## GaNa4ICl4 (C2/m, #12)
r2SCAN+rVV10 results
ΔHf: -1.74 eV per atom

## CuPd2Y3 (P4/mmm, #123)
r²SCAN results
ΔHf: -0.69 eV per atom

## AgCu3Nb8 (I4mm, #107)
GGA-PBEsol results
ΔHf: 0.08 eV per atom

## Pb3Ca2BaS6 (C2/m, #12)
DFT-LDA results
remark: doubtful: it includes the strain energy of another functional's geometry
ΔHf: -1.41 eV per atom

## In6Sb3Te2Se (C2/m, #12)
MACE-MPA-0 (machine-learned potential) results
ΔHf: -0.21 eV per atom

## BeMg3N2O (P4/mmm, #123)
HSE results
ΔHf: -1.35 eV per atom

## LiScAgAl (F-43m)
mBEEF results
ΔHf: -0.42 eV per atom

## CdPt4 (R-3m, #166)
HSE results
ΔHf: -0.11 eV per atom

## Al2Ga2BP5 (R3m, #160)
r²SCAN results
ΔHf: -0.44 eV per atom

## tantalum diantimonide (TaSb2) (Immm, #71)
r²SCAN results
ΔHf: 0.53 eV per atom

## Ca2Ga3Al (Cm)
BEEF-vdW results
ΔHf: -0.44 eV per atom

## CrB-type niobium monoboride
HSE results
ΔHf: -0.93 eV per atom

## Ta2CdC (P63/mmc)
rev-vdW-DF2 results
ΔHf: -0.38 eV per atom

## AlGa2P2As (Imm2, #44)
HSE results
remark: doubtful: it includes the strain energy of another functional's geometry
ΔHf: -0.55 eV per atom

## In2ZnSc (P4/mmm, #123)
mBEEF results
remark: doubtful: it includes the strain energy of another functional's geometry
ΔHf: -0.41 eV per atom

## MgZn3S2Se2 (R3m)
GGA-PBEsol results
ΔHf: -0.85 eV per atom

## AgPt8 (I4/mmm, #139)
DFT-LDA results
ΔHf: 0.02 eV per atom

## SiGe2 (P-3m1)
AM05 results
ΔHf: 0.02 eV per atom

## AlW (Cmcm, #63)
RPA@r2SCAN results
remark: doubtful: it includes the strain energy of another functional's geometry
ΔHf: 0.09 eV per atom

## vacancy-ordered double perovskite rubidium hexachlorozirconate (Fm-3m, #225)
r²SCAN results
ΔHf: -2.27 eV per atom

## Ga4V2Hf (I4/mmm, #139)
rSCAN results
remark: doubtful: it includes the strain energy of another functional's geometry
ΔHf: -0.42 eV per atom

## YLiSTe (P3m1, #156)
HSE results
ΔHf: -1.79 eV per atom

## hexagonal LiZnSb (P63mc)
PET-OMat-S+D3(BJ) (machine-learned potential) results
ΔHf: -0.37 eV per atom

## Ga2STe2 (Imm2, #44)
WC results
ΔHf: -0.39 eV per atom